Compound  Case  Method  Remark  Result
α-cristobalite SiO2(101) with 4.9 single silanols per nm²  reaction O-Mn(EtCp)* + NH3 → O-Mn(NH2)* + EtCpH (co-reactant's ligand exchange; following O-H* + Mn(EtCp)2 → O-Mn(EtCp)* + EtCpH; the grafted Mn is bonded to one O and one OH of the surface), 1.63 nm² cell  RPBE//r²SCAN+rVV10  r2SCAN+rVV10 missed its lab check on barriers; a lower path may exist  activation energy with respect to the adsorbed reactant 1.04 eV; E_TS relative to separated reactants 0.69 eV
H-covered Ge(111)  reaction GeCl2(g) + H* → GeHCl2* (insertion in a surface bond) at a surface Ge atom, lateral cell area of 1.25 nm²  RPBE//r²SCAN+rVV10  not checked against measurements  activation energy with respect to the adsorbed reactant 1.16 eV; E_TS relative to separated reactants 1.19 eV; activation energy for the back reaction 1.42 eV; maximum uphill energy along the reaction pathway, from any state to any later one 1.19 eV